Computed values

DFT (PBE) predicts that the (110) surface of ZnTe [F-43m] (4.4 Å film) has an electron affinity of 3.09 eV. In the lab, ZnTe (cubic, F-43m) shows an electron affinity of 3.5 eV.